Calculated properties

- D024 TiPt3 (P63/mmc), (0001) surface, 15.7 Å film: optB86b-vdW theoretical band gap 0.00 eV
- Ti2As (P31m), Nb substituting for Ti (12-fold site), 1 in 18: r²SCAN density of states within about 0.4 eV of the Fermi level 0.887 states/eV per atom